First-principles data

Hf2IrZn (Fm-3m, No. 225) by DFT (r2SCAN) -> E_f -0.57 eV/atom
SrF2(110) [Fm-3m]/BaWO4(001) [I41/a] interface by r²SCAN+rVV10 with HSE06 band edges -> valence band offset Ev(SrF2) − Ev(BaWO4) -1.59 eV, conduction band offset Ec(SrF2) − Ec(BaWO4) 1.27 eV
ScZrTiOs3 (Amm2) by DFT (r2SCAN) -> magnetic moment per atom 0.00 Bohr magnetons per atom
P63/mmc Ru(10-10) on R-3c InF3(10-14) by r²SCAN+rVV10 -> minimum distance across the interface d_min 2.01 Å, interface dipole (ID) -2.45 eV
Ta3Re3Co2B (P-62m, No. 189), (21-30) surface by DFT (r2SCAN) -> surface energy σ 3.13 J m-2
SrF2(110) [Fm-3m]/SiGe(110) [F-43m] interface by r²SCAN+rVV10 with HSE06 band edges -> valence band offset Ev(SrF2) − Ev(SiGe) -7.33 eV, conduction band offset Ec(SrF2) − Ec(SiGe) 0.733 eV
monolayer PtSe2/Ti3C2Cl2 interface by r²SCAN+rVV10 -> unrelaxed work of separation W_sep 0.244 J m-2, equilibrium interlayer distance deq 3.42 Å, work function Φ of the contact 4.52 eV, sheet-induced vacuum level shift 0.153 eV
KTaO3 (Pm-3m) by DFT (r2SCAN) -> magnetic moment per atom 0.00 Bohr magnetons per atom